First-principles data

dissociative electron attachment to gas-phase BO(OH) yielding O⁻ and B(OH); B2GP-PLYP-D3(BJ)//ωB97X-D3(BJ) (remark: not checked against measurements); reaction threshold energy from thermochemistry at 0 K 6.35 eV
gas-phase dissociative electron attachment e⁻ + SiMe3(nBu) → SiMe2(nBu)⁻ + CH3; ωB97M-V//ωB97X-D3(BJ) (remark: not checked against measurements); reaction threshold energy from thermochemistry at 0 K 3.03 eV
Cl-atom loss on electron ionization of gaseous ZrOCl (products: ZrO⁺ + Cl + 2 e⁻); CCSD(T)//ωB97X-D3(BJ) (remark: not checked against measurements; some of this molecule's thresholds have a large triples correction); reaction threshold energy from thermochemistry at 0 K 11.62 eV
gas-phase dissociative ionization e⁻ + TiF2(NMe2) → TiF(NMe2)⁺ + F + 2 e⁻; CCSD(T)//ωB97X-D3(BJ) (remark: not checked against measurements); reaction threshold energy from thermochemistry at 0 K 13.23 eV
gas-phase dissociative ionization e⁻ + GeH3(NEtMe) → GeH3⁺ + NEtMe + 2 e⁻; ωB97M-V//ωB97X-D3(BJ) (remark: not checked against measurements); reaction threshold energy from thermochemistry at 0 K 10.84 eV
the gas-phase dissociative electron attachment e⁻ + CHClI → CClI + H⁻; ωB97M-V//ωB97X-D3(BJ) (remark: not checked against measurements); reaction threshold energy from thermochemistry at 0 K 3.03 eV
the gas-phase dissociative electron attachment e⁻ + WO(OMe)2 → WO(OMe)⁻ + OCH3; ωB97M-V//ωB97X-D3(BJ) (remark: not checked against measurements; a ground state's spin is unsure); reaction threshold energy from thermochemistry at 0 K 3.40 eV
dissociative electron attachment to gas-phase RuO₂(OH) yielding O⁻ and RuO(OH); ωB97M-V//ωB97X-D3(BJ) (remark: not checked against measurements; unsure, as CCSD(T) disagrees; a ground state's spin is unsure); reaction threshold energy from thermochemistry at 0 K 2.90 eV
the gas-phase dissociative ionization e⁻ + ZrClBr3 → ZrClBr2⁺ + Br + 2 e⁻; r²SCAN-D4//ωB97X-D3(BJ) (remark: not checked against measurements); reaction threshold energy from thermochemistry at 0 K 11.93 eV
the gas-phase dissociative ionization e⁻ + Rh(NMe2)2 → Rh(NMe2)⁺ + NMe2 + 2 e⁻; ωB97M-V//ωB97X-D3(BJ) (remark: not checked against measurements; a ground state's spin is unsure); reaction threshold energy from thermochemistry at 0 K 9.24 eV
ZnI⁻ formation by electron attachment to gas-phase ZnBrI with loss of a neutral bromine atom; B2GP-PLYP-D3(BJ)//ωB97X-D3(BJ) (remark: not checked against measurements); reaction threshold energy from thermochemistry at 0 K 1.46 eV
gas-phase dissociative ionization e⁻ + TaCl(NMe2) → Ta(NMe2) + Cl⁺ + 2 e⁻; PBE0-D3(BJ)//ωB97X-D3(BJ) (remark: not checked against measurements; a ground state's spin is unsure); reaction threshold energy from thermochemistry at 0 K 18.03 eV
dissociative electron attachment to gas-phase BCl₃(AsH₃) yielding Cl⁻ and BCl₂(AsH₃); B2GP-PLYP-D3(BJ)//ωB97X-D3(BJ) (remark: not checked against measurements); reaction threshold energy from thermochemistry at 0 K 1.07 eV
gas-phase dissociative electron attachment e⁻ + Ti(NHMe)(OMe)3 → Ti(NHMe)(OMe)2 + OCH3⁻; ωB97M-V//ωB97X-D3(BJ) (remark: not checked against measurements); reaction threshold energy from thermochemistry at 0 K 2.43 eV
the gas-phase dissociative ionization e⁻ + TeMeCl → TeCl⁺ + CH3 + 2 e⁻; B2GP-PLYP-D3(BJ)//ωB97X-D3(BJ) (remark: not checked against measurements); reaction threshold energy from thermochemistry at 0 K 10.98 eV
gas-phase DEA pathway of FeH₂(CO) with FeH₂⁻ as the ionic fragment and CO as the neutral fragment; ωB97M-V//ωB97X-D3(BJ) (remark: not checked against measurements; a ground state's spin is unsure); reaction threshold energy from thermochemistry at 0 K -0.72 eV